Computed values

1. Ga7As6N (#119): HSE06 calculated electronic band gap 0.9 eV
2. AgCu2 (Immm): HSE06 calculated electronic band gap 0.0 eV